W2MoGe2Si4 (C2/m) by PET-OMAD-S (machine-learned potential) => atomic volume 14 A^3/atom